First-principles data

At the r2SCAN0 level, LiBaCl3 in Pnma (remark: the crystal is unstable) shows a width of the stable potential window against lithium of 4.16 V.
At the DFT-r2SCAN level, niobium phosphide in P-6m2 shows a magnetic moment per atom of 0.00 μB per atom.
According to DFT-r2SCAN, SrPtAs2O5 in Cm has an enthalpy of formation of -1.68 eV per atom.
According to r2SCAN+U, Cu2ZnMnIn2O6 in Pm has an enthalpy of formation of -1.48 eV per atom.
According to DFT-r2SCAN, anatase-type zirconium dioxide has a modulus of rigidity (G) of 40 GPa. Experiment gives ZrO2 (monoclinic, P21/c) a shear modulus of 96.5 GPa.
According to DFT-r2SCAN, CaPtGa2O5 in P21/m has a mass density of 6.93 g/cc, a ΔE vs. competing phases of 68 meV/atom and an E_coh of 5.04 eV per atom.
At the DFT-r2SCAN level, V6CoNi in Pm-3 shows an atomic volume of 12.4 Å³/atom.
According to DFT-r2SCAN, CoNiPd4Si3 in Amm2 has an atomic volume of 13.3 Å³/atom.
At the DFT-r2SCAN level, RbKAgO(NO3) in P-1 shows an atomic volume of 19.0 Å³/atom.
According to r2SCAN+U, the (0001) facet of MnTcO3 in R-3 has an ionization potential of 4.33 eV.
At the r2SCAN+rVV10 level, Sc2SnSe5 in C2/m shows an enthalpy of formation of -1.34 eV per atom.
At the G0W0 from HSE06 with spin-orbit coupling level, CdIn2SnSb4 in I-42m (start: HSE06) shows a G0W0 class margin of 0.01 eV and a signed inversion gap at the G0W0 level (negative when bands are inverted) of 0.01 eV.
At the r2SCAN+U level, Al3CrO6 in P321 shows a mass density of 4.32 g/cc and a ΔE vs. competing phases of 41 meV/atom.
According to r2SCAN+U, Cu2WO6 in P42/mnm has an atomic volume of 10.2 Å³/atom.
According to DFT-r2SCAN, V5Mn2Zn3 in C2/m (remark: the magnetic order is undecided) has a magnetic moment per atom of 0.00 μB per atom.
At the DFT-r2SCAN level, Co3Cu5 in P4/nmm shows a mass density of 9.15 g/cc, a ΔE vs. competing phases of 24 meV/atom, an E_coh of 4.18 eV per atom and a N(EF) of 0.45 per eV per atom.
According to r2SCAN+rVV10, Nb3As4 in P63/mmc has an enthalpy of formation of -0.61 eV per atom.
According to DFT-r2SCAN, IrIn2 in Fm-3m has a modulus of rigidity (G) of 35 GPa and an E-modulus of 96 GPa.
At the DFT-r2SCAN level, the (103) facet of thorium sesquiselenide in P42/nmc shows an electron work function of 4.31 eV.
According to r2SCAN+rVV10, Sn2WO7 in P21 has an enthalpy of formation of -2.08 eV per atom.
At the DFT-HSE06 level, MnTi2O6 in I41/amd (remark: the magnetic order is undecided) shows a maximum atomic magnetic moment μ_max of 2.60 μB, a saturation magnetisation μ_0M_s of 0.00 T and an energy gain of the FM state over the most stable alternative spin configuration of 0.0 meV per magnetic atom.
According to spin-polarised G0W0 from r2SCAN, Mn3PdF8 in R-3 (start: r²SCAN) has a r²SCAN-based G₀W₀ offset of the lowest unoccupied d level above the conduction band edge of 0.00 eV.
At the DFT-r2SCAN level, AgAlTi2O6 in Pm shows a mass density of 4.95 g/cc, a ΔE vs. competing phases of 51 meV/atom, an E_coh of 6.11 eV per atom and a N(EF) of 0.08 per eV per atom.
According to r2SCAN+U, Fe2MoO6 in P42/mnm has an energy gain of the most stable altermagnetic configuration over the lowest non-altermagnetic one of -15.6 meV per magnetic atom.